crystal	system	functional	remark	quadrupole coupling C_Q of ¹⁷O [MHz]
amorphous GaZnO_x (Ga/Zn = 1/1)	O atom (bonded to 2 Ga and 2 Zn; 3.73 Å from the defect) at an O vacancy holding one H (charge -1; as H on metal; the missing O was bonded to 1 Ga and 3 Zn; nearest metals Zn at 1.7 Å, Zn at 1.9 Å, Ga at 2.2 Å, Zn at 2.6 Å and Ga at 3.2 Å)	HSE06 on r2SCAN geometries	such values missed their lab check; a learned potential made the glass; metals trap two of the electrons	2.39